Computed values

Sr$_2$Bi$_2$O$_4$Te (space group I4$_1$/amd) was studied in r²SCAN+rVV10, where its ρ equals 5.82 g/cm³ and its cohesive energy E$_c$ equals 4.45 eV/atom. Na$_2$Se (space group P$\bar{6}$2m) was studied in r²SCAN, where its ρ equals 2.92 g/cm³, its energy above the lowest-energy combination of other phases equals 36 meV per atom and its cohesive energy E$_c$ equals 2.79 eV/atom. Experimentally, Na2Se (C1, Fm-3m) has a density of 2.625 g/cm³. Experimentally, Na2Se (Fm-3m) has a cohesive energy of 2.72 eV per atom (heats of formation).